(Ca, Hf)-codoped w-AlN with Ca on 16.7% and Hf on 16.7% of cation sites, (0001) film at 0% biaxial strain, one quasi-random Al32Ca8Hf8N48 cell by LDA (remark: the same calculation in HSE06 missed its lab check) => calculated band gap (counting any defect levels) 1.73 eV
Ga-doped zinc-blende Al0.67Sc0.33N (25% of cations replaced), stress-free, one quasi-random Al20Sc16Ga12N48 cell by PBEsol (remark: the same calculation in HSE06 missed its lab check) => calculated band gap (counting any defect levels) 2.87 eV